Simulation summary

RPBE//rev-vdW-DF2 predicts that HCl on N-precovered Mo(110) (8.0 N/nm²) (supercell area of 1.12 nm²) (remark: the same calculation in rev-vdW-DF2 missed its lab check on clean surfaces; an adsorbed state may be short-lived) has an adsorption energy (negative if bound) of 0.07 eV.

r2SCAN+rVV10 gives Ti-doped polar orthorhombic HfO2 (Pca2₁) with Ti on 12.5% of cation sites (0 GPa, Hf28Ti4O64 quasirandom supercell, single configuration) an effective coordination number of Ti of 6.1, a mean bond length of Ti of 2.022 Å, an effective coordination number of Hf of 6.8, a mean bond length of Hf of 2.126 Å, an effective coordination number of O of 3.4 and a mean bond length of O of 2.110 Å.

LAK with a full core hole on r2SCAN geometries gives an O atom (neighbours Zn at 1.97 Å (which has 4 O), Zn at 2.00 Å (4 O), Zn at 2.01 Å (4 O), Zn at 2.03 Å (4 O)) in non-crystalline In–Ga–Zn oxide with [In]:[Ga]:[Zn] = 1:1:2 (quenched structure 3, no defects, broadening of 1 eV, energy axis shifted so the ZnO peak matches experiment) (remark: not checked against measurements; a learned potential made the glass) a peak cross-section of the O K-edge absorption (1st of 2 peaks) of 1.30 Mb and a peak cross-section of the O K-edge absorption (2nd of 2 peaks) of 0.50 Mb.

GGA-PBEsol gives a 6-atom Mo cluster on graphene (unreacted with the surface) (remark: the same calculation in r2SCAN+rVV10 missed its lab check) an energy of the heaped or upright form less the flat-lying form of -2.22 eV.

r²SCAN gives PtAl2 (Fm-3m) (fluorite-type structure, in tension along [110], other stresses relaxed) (remark: past the peak, where the crystal may have given way; past the first instability in r2SCAN) a volume change (at 22.5% tensile strain) of 0.7 %.

r²SCAN predicts that an O atom (neighbours Ga at 1.81 Å (which has 4 O), Ga at 1.82 Å (4 O), Zn at 1.96 Å (4 O)) in amorphous form of InGaZnO4 (quenched structure 3, no defects) (remark: not checked against measurements; a learned potential made the glass) has an initial-state O 1s binding-energy shift (relative to its element's mean in the defect-free film) of -0.05 eV.

HSE gives the hafnium–vacancy complex (Hf(Si)–V(O)) in alpha-quartz silica (overall spin moment 1 μB when the defect charge is +1, 0 μB when it is 0) (remark: one charge is never the lowest (negative U); such energies were too low in their lab check) a vertical emission energy if radiative (electron capture at charge +1) of 3.68 eV, a vertical photoionization energy (electron release from charge 0) of 6.71 eV, a vertical emission energy if radiative (hole capture at charge 0) of 1.11 eV and a vertical photoionization energy (hole release from charge +1) of 4.14 eV.

HSE gives the fluorine–nitrogen complex (F(C)–N(C)) in 4H-silicon carbide (most stable geometry for each charge state) (remark: it may have changed its form; a charge isn't stable at this strain; not checked against measurements) a transition level above the valence band top at -2% biaxial strain in the (001) plane (0/-1) of 2.999 eV.